DFT results

Q: What does r²SCAN+rVV10 give for Ag2Cl7K3 (I4/mmm, No. 139)?
A: The mean Bader charge (K) is 0.89 e, the mean Bader charge (Ag) is 0.83 e and the mean Bader charge (Cl) is -0.62 e.